First-principles data

1. ReRh3Be16Al4 (P-43m): DFT-r2SCAN electron-phonon resistivity at 300 K 31.4 μΩ cm
2. CuAu3Ga2Al2Te8 (P2/m): DFT-HSE06 calculated lowest direct bandgap 1.28 eV
3. LuCu6Ta7O22 (C2): r2SCAN+U decomposition energy ΔE_d (compound minus competing phases) 68 meV/atom
4. TlCuO (I4_1/a): r2SCAN+U mass per unit volume 7.98 g/cm3, decomposition energy ΔE_d (compound minus competing phases) 27 meV/atom